First-principles data

SiBr adsorbed on the (10-12) facet of TaSi2 with Si as the terminating layer | rev-vdW-DF2 (remark: this method missed its lab check) | E_f [SiH4(g)/HBr(g)/H2(g) reference] -1.65 eV
CH2CH_ads on rhodium (211) | RPBE//rev-vdW-DF2 (remark: the same calculation in rev-vdW-DF2 missed its lab check) | energy of formation from CH4(g) and H2(g) 1.97 eV